We ran r²SCAN+rVV10 on ZrHf3 (Cmmm) and found that its theoretical band gap Eg is 0.00 eV.